When half-Heusler CoZrSb [F-43m] is calculated with r2SCAN, the thermal pressure coefficient at 300 K (r2SCAN) is 3.36 MPa/K and the magnitude of the average linear thermal expansion coefficient at 300 K (r2SCAN) is 7.8 ppm/°C.

We ran r2SCAN on SrCaPb2Te4 [P4/mmm] and found that its thermal pressure coefficient at 300 K (r2SCAN) is 2.55 MPa/K.

When LaB2C2 [P4/mbm] is calculated with r2SCAN, the thermal pressure coefficient at 300 K (r2SCAN) is 2.35 MPa/K.

When zinc aluminum sulfide (ZnAl2S4) [I-42m] is calculated with r2SCAN, the thermal pressure coefficient at 300 K (r2SCAN) is 1.04 MPa/K and the r2SCAN-calculated strength of the thermoelastic relaxation at 300 K is 3.64 parts per thousand.

When beryllium aluminum sulfide (BeAl2S4) [I-42m] is calculated with r2SCAN, the thermal pressure coefficient at 300 K (r2SCAN) is 1.05 MPa/K and the r2SCAN-calculated strength of the thermoelastic relaxation at 300 K is 3.13 parts per thousand.

When MoAsP [Cmc21] is calculated with r2SCAN, the thermal pressure coefficient at 300 K (r2SCAN) is 3.17 MPa/K.

When potassium niobium sulfide (KNbS2) [P63/mmc] is calculated with r2SCAN, the thermal pressure coefficient at 300 K (r2SCAN) is 2.30 MPa/K.

When AcB2C2 [P4/mbm] is calculated with r2SCAN, the thermal pressure coefficient at 300 K (r2SCAN) is 2.06 MPa/K.

We ran r2SCAN+rVV10 on CdNa2SiSe4 [I-42m] and found that its thermal pressure coefficient at 300 K (r2SCAN) is 2.52 MPa/K and its isentropic pressure derivative of temperature (∂T/∂p)_S at 300 K (vdW-corrected r2SCAN) is 14.5 K/GPa.

When α-BeO is calculated with r2SCAN, the thermal pressure coefficient at 300 K (r2SCAN) is 3.07 MPa/K.

When titanium aluminum boride (Ti2AlB2) [P-6m2] is calculated with r2SCAN, the thermal pressure coefficient at 300 K (r2SCAN) is 3.12 MPa/K.

When ZrIrSb [F-43m] is calculated with r2SCAN, the thermal pressure coefficient at 300 K (r2SCAN) is 3.14 MPa/K and the magnitude of the average linear thermal expansion coefficient at 300 K (r2SCAN) is 6.5 ppm/°C.

When wurtzite BP is calculated with r2SCAN, the thermal pressure coefficient at 300 K (r2SCAN) is 1.51 MPa/K.

When CaHF [F-43m] is calculated with r2SCAN, the thermal pressure coefficient at 300 K (r2SCAN) is 3.44 MPa/K.